compound	symmetry	system	functional	remark	result
aqueous cleavage of the Si-N bond of Si(OH)F2-NHSiH3 (a cluster model of silicon nitride) by the HO2⁻ anion with its O-O bond intact	-	associative attack at 1 molar etchant, with 3 more water molecules included explicitly	DLPNO-CCSD(T)/CBS//B3LYP-D4 plus ωB97M-V/SMD solvation	this method missed its lab check; a deeper minimum may come first, from which it would be higher; ωB97M-V's Si-N barriers are far below those from measured etch rates	overall free-energy barrier ΔG‡ (25 °C, largest climb from the reactants or any earlier minimum) 49.0 kJ mol⁻¹; log10 of the Eyring rate constant per bond (s⁻¹) at 25 °C and 1 M etchant 4.2
TiN(001)/a-SiO2/TiN(001) (+1.7 O/nm²)	-	Ti atom (bonded to 6 N at 1.98 to 2.37 Å; bonded to the added N; in the electrode's outer plane) at N on O's site (1.9 Å into the amorphous SiO2 from the electrode's outer plane) in a stack	r2SCAN ΔSCF	atoms' shifts narrowly missed their lab check; one small model of the interface	Ti 2p3/2 CEBE (zero at EF, scale calibrated to one measured line) 455.35 eV; Ti 2p BE shift vs. the mean BE inside the defect-free electrode 0.25 eV
SiO2 on Si0.75Ge0.25(001) strained to Si	-	Si dangling bond (backed by two Si and one Ge, a model of the Pb1 centre) with added NH2 near the interface, 1.0 Å into the Si0.75Ge0.25 from interface 1	HISS	one site in one model; the site was built around H, so may be tight; a lower structure may be missing; the passivant also bonds to other atoms; its depth differs with its charge; not checked against measurements	passivation reaction energy (negative if exothermic) exchanging atoms with N2 molecules and H2 molecules at a Fermi level at mid-gap of Si0.75Ge0.25 -2.35 eV; passivation ΔE (exothermic negative) for reaction with NH3 giving off 1/2 H2, Fermi level at gap center of Si0.75Ge0.25 -1.13 eV
fluorinated monoclinic HfO2(001) surface with 7.6 bridging F atoms per nm²	-	Cl atom (in Cl3Si; bonded to Si; one of 2 alike) of reacted SiCl4 (split into Cl3Si (on Hf and O) and Cl (on Hf)), surface coverage 0.95 nm⁻²	r2SCAN ΔSCF on r2SCAN+rVV10 geometries	its lab check passed, but had no case like this; one of several forms of this termination; the surface is metastable, as it has a lower form; other products may be lower	BE(Cl 2p3/2) relative to E_vac of the surface prior to adsorption (single-line experimental calibration) 205.62 eV
ZnInGaO4	R3m	Zr on Ga's site, ordered model, charge +1, no free-carrier scattering, 1e20 defects/cm³	PBEsol (partly with r2SCAN force constants) + T-matrix and Boltzmann transport	the same calculation in r2SCAN missed its lab check on dopants that give free carriers; the real, disordered material conducts heat much less well	mean phonon-defect scattering rate τ⁻¹ at 1.5 THz from the mass perturbation VM alone 0.061 ns⁻¹
cobalt substituting for Sc at the Σ3 (112)[1-10] symmetric tilt grain boundary in L1₂ Al3Sc	-	0.61 solutes per nm² of boundary	r2SCAN + Landauer transport	this method missed its lab check on pure metals' clean boundaries; may not be converged	change in specific resistance relative to the clean grain boundary 0.16 fΩ m²; resistance-area product 1.94 fΩ m²; mean reflection coefficient for electrons 52.2 %; ballistic Landauer conductance per unit area 0.2689 ×10¹⁵ S/m²
cubic Mo	Im-3m	Y on Mo's site at the 1/2⟨111⟩ 71° mixed dislocation, Burgers vector b = 1/2⟨111⟩, ξ = ⟨111⟩, glide on (110), linear defect density of 1 per 8.1 Å	RPBE on PBEsol geometries	the same calculation in r2SCAN missed its lab check in other metals; a better site may be missing	defect–dislocation binding energy, positive for attraction 1.48 eV
aqueous conversion of [Mg(C3H2O4)(OH)(H2O)3]⁻ (octahedral, singlet, ligand bound by 2 carboxyl O) to [Mg(C3H2O4)(OH)(H2O)2]⁻ (trigonal bipyramidal, singlet, ligand bound by 2 carboxyl O)	-	balanced by liquid water; ligand, in any protonation state: malonate	PBE0-D3(BJ)/SMD//B3LYP-D4 with no outer waters	not checked against measurements	change in standard Gibbs free energy at 25 °C -6.1 kJ mol⁻¹
orthorhombic Pca21 ZrO2 in which Al atoms clustered next to one another take 12.5% of the metal sites and 3.12% of the O atoms are removed to balance the charge	-	zero stress, Zr28Al4O62 supercell, homogeneous switching with the polar and spacer layers exchanging roles	DFT (LDA)	not checked against measurements	barrier height for polarization switching 40.9 meV per formula unit; end-point energy difference of the switching path (final minus initial) at fixed dopant arrangement 31.4 meV per formula unit; ½ΔP on switching, c-axis component 45.3 μC/cm2
non-crystalline SiO2 bearing 4.1 surface OH groups per nm²	-	reaction (O)2Sn(NMe2)2* + H2O → (O)2Sn(NMe2)(OH)* + HNMe2 (co-reactant's ligand exchange; following O-H* + Sn(NMe2)4 → O-Sn(NMe2)3* + HNMe2 and then O-H* + O-Sn(NMe2)3* → (O)2Sn(NMe2)2* + HNMe2; the grafted Sn is bonded to two O of the surface), slab area 1.45 nm² per cell	transition-state theory on RPBE//r2SCAN+rVV10	r2SCAN+rVV10 missed its lab check on barriers; one patch of a glass that a learned potential made	log10 of the number of barrier crossings per second per free site from the gas at 1 Torr and 100 °C -7.9; log10 of the number of barrier crossings per second per free site from the gas at 1 Torr and 200 °C -5.9; log10 of the number of barrier crossings per second per free site from the gas at 1 Torr and 300 °C -4.6; log10 of the number of barrier crossings per second per free site from the gas at 1 Torr and 400 °C -3.7
monoclinic HfO2(010) film with Mo(110) top and bottom electrodes and 5.6 × 10¹⁴ cm⁻² of extra oxygen	-	Mo atom (bonded to 1 O at 2.03 Å, 8 Mo at 2.51 to 3.23 Å and 1 Y at 3.56 Å; bonded to the added Y; in the electrode's outer plane) at Y on Hf's site (3.0 Å into the monoclinic HfO2(010) from the electrode's outer plane) in a stack	LAK ΔSCF on r2SCAN geometries	atoms' shifts narrowly missed their lab check; one small model of the interface; atoms move off their sites	defect-induced shift in the Mo 3d binding energy of the same atom -0.12 eV
gaseous MnMe(CO)3	-	name: tricarbonyl(methyl)manganese	G0W0@ωB97X-D3(BJ)//ωB97X-D3(BJ)	not checked against measurements; a ground state's spin is unsure	binding energy of occupied level 1 counted down from the HOMO, degenerate levels counted once 8.4 eV; binding energy of occupied level 2 counted down from the HOMO, degenerate levels counted once 8.6 eV; binding energy of occupied level 3 counted down from the HOMO, degenerate levels counted once 8.9 eV; binding energy of occupied level 4 counted down from the HOMO, degenerate levels counted once 9.6 eV; binding energy of occupied level 5 counted down from the HOMO, degenerate levels counted once 13.7 eV; binding energy of occupied level 6 counted down from the HOMO, degenerate levels counted once 14.7 eV
single Ag impurity atom in fluorosilicate glass (FSG) (SiOF) with 7% F	-	q = 0, mean over supercells	PBEsol on r2SCAN geometries	not checked against measurements; the glass is a bond-switching model	activation barrier for moving 10 Å from the ground-state site 0.61 eV
wurtzite GaN	-	manganese–vacancy defect pair (MnGa–VN), charge +2, spin 3/2, about Cs symmetry, nucleus: Ga with 3 N at 1.89 to 1.90 Å, 3.48 Å from the atom with the most spin, mean of 2 alike	r2SCAN on HSE06 geometries	may be spin-contaminated; the isotropic part lacks core polarization; in a test radical the isotropic part was over 25% off the all-electron value	gallium-69 contact hyperfine constant -27.5 MHz; ⁶⁹Ga anisotropic hyperfine parameter b (A∥ = a + 2b) -8.09 MHz
perovskite SrTiO3 with 1 Bi for Sr and 1 Na for Sr in 8 formula units	-	lowest arrangement found, stress-free, space group Pmm2, pseudocubic axes a ≤ b ≤ c, single domain at 0 K and fixed strain	DFT (LDA)	the same calculation in r2SCAN+rVV10 missed its lab check; functionals give different space groups; the cell is polar, so this may be a frozen ferroelectric's response; omits the quantum motion that keeps real SrTiO3 non-polar	large-signal permittivity along b over ±1 MV/cm 204; induced polarisation along the b axis at 1 MV/cm 18.02 μC/cm2; stored energy density U under an electric field of 1 MV/cm along b 7.72 J/cm³
Zn+Sn co-substituted rocksalt GaN (cation-site fractions: 4.17% Zn, 4.17% Sn)	-	σ = 0, single SQS configuration, Ga44Zn2Sn2N48	DFT (r2SCAN)	not checked against measurements	unit-cell dimension a 4.242 Å
cubic ZrN	Fm-3m	vacancy-mediated iron diffusion, on the N sublattice, in a pair with one N vacancy	optB86b-vdW on r2SCAN geometries	not checked against measurements	Eb(solute–vacancy), with Eb > 0 for attraction 0.02 eV
SrF2 (111) surface	-	ligand transfer F* + Hacac → acac* + HF, which hands acac to a top Sr atom (originally bonded to 7 F), 1.29 nm^2 surface supercell	HSE06-D3(BJ)//r2SCAN+rVV10	r2SCAN+rVV10 missed its lab check on barriers; a lower path may exist; the saddle may be that of another motion	barrier height measured from the adsorbed state 0.95 eV; apparent activation barrier relative to the separated reactants 0.02 eV; Ea,rev (from the adsorbed products) 0.13 eV; maximum energy climb along the path through desorption, from any state to a later one 1.25 eV
4-atom Bi cluster on the bare InP(110) surface	-	lowest total energy among the structures sampled, no cluster-surface reaction	rev-vdW-DF2	the same calculation in r2SCAN+rVV10 missed its lab check	energy gain per atom on clustering of isolated adatoms (positive if clustering is favourable) 0.72 eV; reaction energy for cluster(N) → cluster(N−1) + isolated adatom, all adsorbed 1.58 eV; cohesive energy per atom of the adsorbed cluster, including its bonding to the surface, vs. free atoms (positive = bound) 2.83 eV; dissociation energy into adsorbed 2-atom and 2-atom clusters 1.89 eV
the reaction AlH2F* → AlH2* + F* on Al-terminated NiAl(100)	-	-	rev-vdW-DF2	this method missed its lab check	forward barrier Ea,fwd, referenced to the adsorbed reactant 0.39 eV; transition-state energy relative to the gas-phase reactant -2.20 eV
H interstitial defect in the vicinity of the orthorhombic HfO2(100)/a-SiO2 interface	-	1.8 Å from interface 1 in a-SiO2, bonded to 1 O for q = +1 and to 1 Si for q = -1	hybrid DFT (HSE06)	one site in one model; a metastable level; the H stays a proton, with its electrons on the stack's own atoms; this method missed its lab check	thermodynamic transition level (+1/0) with respect to the valence band maximum of orthorhombic HfO2 5.12 eV; ε(+1/0) below the CBM of orthorhombic HfO2 0.91 eV; thermodynamic transition level ε(+1/0) relative to the valence band maximum of amorphous SiO2 5.65 eV; conduction band minimum of amorphous SiO2 minus the (+1/0) charge transition level 1.82 eV; thermodynamic transition level (0/-1) with respect to the valence band maximum of orthorhombic HfO2 2.29 eV; ε(0/-1) below the CBM of orthorhombic HfO2 3.74 eV
amorphous In-Ga-Zn oxide (In:Ga:Zn = 1:3:6)	-	O atom (neighbours Zn at 1.98 Å (which has 4 O), Zn at 2.03 Å (5 O), Zn at 2.05 Å (4 O), In at 2.18 Å (5 O)), defect-free, quenched sample 8, 1 eV broadening, energy scale calibrated to ZnO's measured peak	LAK with a full core hole on r2SCAN geometries	such values missed their lab check; a learned potential made the glass	O K-edge absorption onset at a cross section of 0.25 Mb 531.73 eV; centroid energy of the O K-edge absorption spectrum between 528 and 548 eV 538.37 eV; O K-edge XANES peak energy (peak 1 of 2) 533.9 eV; absorption peak position E_peak at the O K edge (peak 2 of 2) 539.1 eV
w-AlN	-	hafnium–zinc defect pair (HfAl–ZnAl), charge +1, spin 1/2, about Cs symmetry, nucleus: Al with 4 N at 1.87 to 1.90 Å, 1.9 Å from the atom with the most spin, mean of 2 alike	hybrid DFT (HSE06)	the isotropic part lacks core polarization	smallest-magnitude principal component of A(²⁷Al) -21.9 MHz; intermediate-magnitude principal value of the ²⁷Al hyperfine tensor -24.5 MHz; aluminum-27 A-tensor principal value with the largest magnitude -25.2 MHz
unsupported (001) nanosheet comprising 6 cationic layers of m-Hf0.5Zr0.5O2 (P21/c)	-	Hf/Zr planar ordering, 2×1 surface supercell, bare, 2 La_Hf and 1 V_O per 53 Å² cell, dopants in the central layers	r2SCAN+rVV10	not checked against measurements	energy of solution of lanthanum from hexagonal La2O3, forming monoclinic HfO2 0.456 eV per La